Simulation summary

Formula & Case & Method & Remark & Hf 4f7/2 core-level binding energy (CLBE, from the surface's pre-adsorption vacuum level, aligned to one measured peak) [eV] \\
\hline
hydroxylated monoclinic HfO$_2$($\bar{1}$11) surface (2.3 terminal OH/nm², 2.3 bridging OH/nm²) & surface Hf atom (bonded to 6 O, and to O of the adsorbate; 1.5 Å below the adsorbate-free surface's top heavy atom) beside the adsorbed product of the step O-HfBr3* + H2O → O-HfBr2(OH)* + HBr (earlier: HfBr4 binds at O-H and loses Br as HBr), surface coverage 0.76 nm⁻² & r2SCAN ΔSCF on r2SCAN+rVV10 geometries & its lab check passed, but had no case like this; its calibration, in a metal, may not carry over; the product may have lower forms; less sure for a transition metal in a compound & 21.50 \\